[transition-state theory on optB88-vdW//r²SCAN+rVV10 (no better than guessing on published processes)] bare Ru(0001) vs. methylated amorphous SiO2 standing in for SiOCH, σ(Si-CH3) = 2.8 nm⁻², σ(OH) = 1.4 nm⁻², initial uptake of RuO4 after the inhibitor bis(dimethylamino)dimethylsilane (100 Pa; a full layer wherever it stays), precursor at 10 Pa (remark: r2SCAN+rVV10 missed its lab check on sticking probabilities; first steps on ideal surfaces, not a film's selectivity; one patch of a glass that a learned potential made; the limits are for a further step that takes 1 s or no time; the slab may have a lower form; this approach missed its lab check on selectivity; uptake on Ru(0001) is rough; uptake on SiOCH may be too low): lower bound on the uptake rate on Ru(0001) relative to that on SiOCH at 150 °C, as log10 = 0.1, lower bound on the uptake rate on Ru(0001) relative to that on SiOCH at 250 °C, as log10 = 0.3, lower bound on the uptake rate on Ru(0001) relative to that on SiOCH at 350 °C, as log10 = 0.6, upper limit of the common logarithm of the uptake rate on Ru(0001) divided by that on SiOCH, 150 °C = 2.8, upper limit of the common logarithm of the uptake rate on Ru(0001) divided by that on SiOCH, 250 °C = 5.5, upper limit of the common logarithm of the uptake rate on Ru(0001) divided by that on SiOCH, 350 °C = 7.3